BiAsO₄ [P2₁/c], point defect Mo_As | r2SCAN with HSE06 band edges | N_unpaired (q = +1): 0.00 | N_unpaired (q = -1): 0.00 | N_unpaired (q = -2): 1 | N_unpaired (q = -3): 0.00